According to HSE06, Cu1 Ta2 Ti1 (#99) has a DOS near E<sub>F</sub> (about ±0.2 eV) of 0.705 states/eV per atom and a Fermi-surface average of v<sub>F</sub> of 4.748 10⁵ m/s.
According to HSE06, Ca2ScBiO6 (Fm-3m) has a computed lowest direct band-gap energy E<sub>dir</sub> of 4.178 eV.